Simulation summary

formula & symmetry & theory & result \\
\hline
SnGa3Au4Ba2 & P-4m2, tetragonal & r2SCAN & dNN(Au–Ga) 2.63 Å; dNN(Au–Sn) 2.78 Å; dNN(Ba–Au) 3.51 Å \\
AmLi7O6 & R3, rhombohedral & r2SCAN & me* 2.40 mₑ \\
PdY6Se5 & C2/m, monoclinic & r2SCAN & small-sphere absorption in water over the 400–700 nm range 29 μm²/μm³; small-sphere absorption in water over the 700–1350 nm range 8.2 μm²/μm³ \\
Zr3Ni4Si2 & P-62m & r2SCAN & ε″ (interband, 3 eV) 17; ε″ (interband, 5 eV) 8.5 \\